According to r²SCAN's bands fitted to HSE06's (with spin-orbit coupling), Cu2MgSiTe4 [I-42m] (temperature: 600, bands: hse06, carriers: electrons, doping: 19) has a band gap of the bands used, in HSE06 with spin-orbit coupling of 1.37 eV.
According to r²SCAN, cubic HfMnFe<sub>4</sub> [F-43m] has a density of 9.45 g/cm³, an energy above competing phases of 1 meV/atom, a cohesive energy of 4.84 eV/atom and a states at Fermi level of 0.61 per eV per atom.
According to r²SCAN, trigonal ZnGeTeO<sub>6</sub> [P312] has a lattice thermal conductivity in its best direction at 300 K by the Boltzmann equation in r2SCAN of 8.93 W/(m K) and a rise in the lattice thermal conductivity in r2SCAN at 300 K with one isotope of each element of 1.7 %.
At the optB86b-vdW level, trigonal Mo<sub>2</sub>SiSe<sub>2</sub>S<sub>4</sub> [P-3m1] shows a calculated band gap of 0.7 eV.
Experiment gives BaSnO3 (perovskite, Pm-3m) a band gap of 3.1 eV. At the HSE level, hexagonal BaSnO<sub>3</sub> [P6<sub>3</sub>/mmc] shows a calculated band gap of 3.6 eV.
In the lab, HfO2 (phase not stated) shows a smallest direct gap of 5.9 eV and a band gap of 5.8 eV (approximate value). According to HSE, rutile HfO<sub>2</sub> has a calculated least direct gap of 5.63 eV and a calculated band gap with spin-orbit coupling of 5.63 eV.
At the GGA-PBEsol level, the (11-23) surface plane of hexagonal TiTa<sub>4</sub>N<sub>6</sub> [P6<sub>3</sub>22] shows a surface energy of 2.6 J/m².
At the r²SCAN level, orthorhombic TlBaAg<sub>2</sub>Cu<sub>2</sub>Se<sub>4</sub> [Cmm2] shows a density of 7.18 g/cm³, an energy above competing phases of 36 meV/atom, a cohesive energy of 3.42 eV/atom and a states at Fermi level of 0.56 per eV per atom.
According to r²SCAN+rVV10, the (310) surface plane of orthorhombic CrO<sub>3</sub> [Pnma] (spin-unpolarized) has a surface energy of 0.4 J/m².
According to r²SCAN+U, tetragonal Cs<sub>2</sub>CoSnO<sub>4</sub> [I-4] has a calculated least direct gap of 2.14 eV and a calculated band gap with spin-orbit coupling of 2.11 eV.
According to HSE, AgInSeS [I212121] has a volume of 26 Å³ per atom.
According to r²SCAN, the (01-12) surface plane of rhombohedral Cs<sub>4</sub>Dy<sub>3</sub>BiSe<sub>2</sub>S<sub>6</sub> [R-3m] has a surface energy of 0.3 J/m².
At the r²SCAN level, cubic Mg<sub>8</sub>Cu<sub>8</sub>GaSn<sub>7</sub> [F-43m] shows a net moment of 0.0 μB per atom.
At the r²SCAN+U level, triclinic K<sub>2</sub>Cu<sub>3</sub>(SeO<sub>3</sub>)<sub>4</sub> [P-1] shows a free path beyond which half of the heat is carried at 300 K by the Boltzmann equation in r2SCAN+U of 10.1 nm and a share of the heat-carrying phonons' scattering that is by four-phonon collisions at 300 K by the Boltzmann equation in r2SCAN+U of 18.0 %.
According to r²SCAN, trigonal BaMgPd<sub>2</sub>O<sub>6</sub> [P-31m] has a bulk modulus of 97 GPa.
At the r²SCAN level, MnFe2GeN [I4/mcm] shows a calculated band gap of 0.0 eV.
At the r²SCAN level, the (10-10) surface plane of hexagonal CuAlO<sub>2</sub> [P6<sub>3</sub>/mmc] shows an ionization potential of 4.7 eV.
At the r²SCAN level, CaPtRh2O6 [Cmmm] shows a largest atomic moment of 0.38 μB, a magnetisation of 0.16 T, a size of the spin polarisation at Fermi level of 42 % and a lead of parallel spins over the best other order of 7 meV per magnetic atom.
At the r²SCAN level, the (100) surface of Sn4WO11 [P-1] shows an ionization potential of 8.4 eV.
According to r²SCAN, orthorhombic AlCrP<sub>2</sub>O<sub>2</sub>N<sub>4</sub> [Pmc2<sub>1</sub>] has an energy of formation of -1.4 eV per atom.
At the G0W0@r²SCAN (with r²SCAN's spin-orbit coupling added) level, chalcopyrite In<sub>0.5</sub>Ga<sub>0.5</sub>P shows a calculated least direct gap by G0W0 with spin-orbit coupling of 2.06 eV and a calculated excess of the least direct gap over the band gap by G0W0 with spin-orbit coupling of 0.00 eV.
At the r²SCAN level, cubic Ni<sub>2</sub>ZnGe [Fm-3m] shows a shear modulus of 42 GPa and a Young's modulus of 117 GPa.
At the r²SCAN+rVV10 level, orthorhombic Hg<sub>2</sub>Be<sub>3</sub>Se<sub>3</sub> [Pmm2] shows a density of 6.76 g/cm³, a cohesive energy of 3.29 eV/atom and a states at Fermi level of 0.05 per eV per atom.
According to r²SCAN, the (01-14) surface plane of trigonal Tl<sub>2</sub>AgInSb<sub>2</sub>Te<sub>2</sub>Se<sub>4</sub> [P-3m1] has a surface energy of 0.2 J/m².